Calculated properties

We ran PBEsol+D3(BJ) on a neutral Sn-site vacancy (V_Sn) in tetragonal AgGa6Sn (space group P4/mmm) (relative to the pure elements, supercell of 32 atoms) (remark: doubtful: it includes the strain energy of another functional's geometry) and found that its defect formation enthalpy ΔH_f is 1.4 eV.